DFT results

* oxidative addition reaction Mo(C6H6)(CO)2 + H2O → MoH(C6H6)(OH)(CO)2 in the gas phase: ωB97X-D3(BJ) (remark: the path may end in a higher isomer of the product) net atomic charge of Mo in the product from Hirshfeld population analysis 0.36 e
* InGaZnO4 quenched into the amorphous state at 270 K ps⁻¹, O atom (bonded to 1 In, 1 Ga and 1 Zn; 3.22 Å from the defect) at an O vacancy with one H 2.1 Å away (charge -1; as H on metal; the missing O was bonded to 1 Ga and 3 Zn; the metals nearest to the vacant site are Ga at 1.7 Å, Zn at 1.8 Å, Zn at 2.0 Å, Zn at 2.6 Å and Zn at 2.7 Å): DFT-r2SCAN (remark: such values missed their lab check; a learned potential made the glass; it may ionize in a larger cell; metals trap two of the electrons, and in HSE06 such forms are almost never as stable as charge +1; includes a lasting rearrangement of the glass) NQCC C_Q for ¹⁷O 4.20 MHz, EFG asymmetry parameter η 0.76